Compound	Case	Theory	Remark	Result
diamond cubic silicon	arsenic-carbon pair (As_Si–Cᵢ), charge 0, spin 1/2, about Cs symmetry, nucleus: Si with 4 Si at 2.32 to 2.36 Å, 3.32 Å from the atom with the most spin, mean of 2 alike	r²SCAN on HSE06 geometries	sensitive to the k-mesh; the isotropic part lacks core polarization	A_iso(²⁹Si) -30.7 MHz; anisotropic part b of the silicon-29 hyperfine interaction (where A∥ = a + 2b) -4.72 MHz
amorphous SiN:H network in which H makes up 20% of the atoms (Si₄₄N₆₂H₂₆ cell)	reaction Si-N + HF → Si-F + H-N of one molecule with one Si-N bond, at one 1.8 Å bond picked as typical, with the attacked Si bonded to 4 N, and the leaving N to 3 Si at angles of 113° and 140° to the bond	rev-vdW-DF2 on r²SCAN+rVV10 geometries	not checked against measurements; the glass is a bond-switching model	encounter complex energy relative to the infinitely separated molecule and glass -0.13 eV